Simulation summary

At the r²SCAN level, the (221) surface of CsCl-type MgPd (Pm-3m) shows a surface energy per unit area of 1.4 J/m2.

According to r²SCAN, the (100) surface of Cu4Ni3Zn (P4/mmm) (spin-restricted) has a surface energy per unit area of 1.9 J/m2.

According to r²SCAN, the (010) surface of Ge4Sc2Ta3 (Pnma) has a surface energy per unit area of 1.7 J/m2.

According to the study of a defect (r²SCAN, against HSE06's band edges), the point defect Ni_Pt in Pt3Sb4Zr3 (I-43d) has a defect formation energy at mid-gap under the most favorable growth conditions of -0.05 eV.

According to r²SCAN, CaGeNi (P4/nmm) has an E_form of -0.6 eV per atom.

At the the study of adsorption in HSE06 (starting from r²SCAN+rVV10's structures) level, the (001) surface of InSbSe3 (Pnma) (remark: at this coverage) shows a hydrogen adsorption energy calculated with the HSE06 hybrid functional of 1.13 eV.

According to the study of adsorption in HSE06+D4 (starting from r²SCAN's structures), the (010) surface of Nb2O8TiZn (C2/c) (slab: large) has an energy of adsorption of OH from the D4-corrected HSE06 hybrid functional of 1.88 eV.

At the HSE06 level, AsCdP (Pna21) shows a computed smallest direct band-gap energy Eg,dir of 1.90 eV and a bandgap calculated with spin–orbit coupling (SOC) of 1.82 eV.

According to RPBE, the (010) surface of AlCo3Mn2 (Cmmm) (remark: on the MnCo side of (010), next to Co and Mn) has an activation barrier Ea for dissociating gaseous N2 on the surface, calculated with the RPBE functional of 0.60 eV, a RPBE energy barrier for N2 dissociation from the molecularly adsorbed state of 0.99 eV, a N2 dissociation TS energy (RPBE) of 0.60 eV and a final-state energy EFS for N2 dissociation (adjacent fragments, RPBE) of -1.69 eV.

According to r²SCAN+rVV10, As7In32P24Pd (Cm) has a magnetization M of 0.0 μB/atom.

According to r²SCAN, the (11-23) surface of Co17Zr2 (R-3m) has a surface energy per unit area of 2.4 J/m2.

According to r²SCAN+rVV10, Ag7Cd4NaSe8Si4Te8 (P1) has an atomic volume of 28 A^3/atom.

According to r²SCAN, ZrPtGa (P-62c) has an atomic volume of 18 A^3/atom.

At the r²SCAN level, the (110) surface of Co4Ge6In (I-42m) (spin-restricted) shows a surface energy per unit area of 1.1 J/m2.

At the r²SCAN+rVV10 level, InSe2 (C2/m) shows a G-modulus of 15 GPa and an elastic modulus of 39 GPa.

According to r²SCAN+rVV10, Hg3In3Sc2 (Pmmm) has an E_form of -0.4 eV per atom.

According to HSE06+D3, AlCu2GaTe4 (I-4) has an E_form of -0.4 eV per atom.

According to r²SCAN+rVV10, Au2BaGeSe4 (C2221) has a magnetization M of 0.0 μB/atom.

At the r²SCAN+rVV10 level, the (112) surface of CuIn2Sc (I4/mmm) shows a surface energy per unit area of 1.3 J/m2.

At the r²SCAN+rVV10 level, GeNaSbTe3 (P3m1) shows a magnetization M of 0.0 μB/atom.

According to r²SCAN+rVV10, CdCu2GeSe2Te2 (Fmm2) has a bulk modulus B of 60 GPa.

At the r²SCAN level, IrK4O5 (I4) shows a magnetization M of 0.0 μB/atom.

At the the single-layer tool (HSE06, on r²SCAN+D4's structure) level, AsSb2Se2 (C2/m) shows a HSE06 energy gap of a single layer in vacuum of 1.25 eV.

According to r²SCAN+D4, the (20-1) surface of monoclinic tantalum ditelluride (C2/m) has a workfunction of 4.9 eV.

At the r²SCAN+rVV10 level, a neutral Te vacancy in CuAlTe2 (I-42d) (Te-rich) shows an E_f of 3.2 eV.

According to r²SCAN, Al3Cu5 (Cmmm) has a density of 6.64 g/cc, a ΔE vs. competing phases of 12 meV/atom, an atomisation energy per atom of 4.00 eV per atom and an electronic DOS g(EF) of 0.18 per eV per atom.

At the r²SCAN level, BaGaSiH (P3m1) shows a G-modulus of 42 GPa and an elastic modulus of 100 GPa.

According to HSE06, BiInTeO6 (P-31c) has an electron complexity factor (HSE06) of 1, a HSE06 electron effective mass along the lightest direction of 0.47 m_0, a maximum eigenvalue of the electron effective mass tensor at the HSE06 level of 0.57 m_0, a HSE06 minimum direct CB1–CB2 splitting near the CBM of 1.1 eV, an assured electron complexity factor (HSE06) of 1 and an assured DOS mass md* for electrons from HSE06 of 0.49 m_0.

According to r²SCAN+rVV10, Al2Te6Zn3 (R3) has a density of 5.14 g/cc, a ΔE vs. competing phases of 18 meV/atom and an atomisation energy per atom of 3.01 eV per atom.

At the r²SCAN level, the (130) surface of Cd7Hg8MgO16 (C2/m) shows a surface energy per unit area of 0.5 J/m2.

According to r²SCAN+rVV10, Ag2Al2Se3Te (C2) has a magnetization M of 0.0 μB/atom.

According to HSE06+D3, SSi2 (Cmcm) has a computed smallest direct band-gap energy Eg,dir of 0.59 eV, a density of 2.38 g/cc and a ΔE vs. competing phases of 104 meV/atom.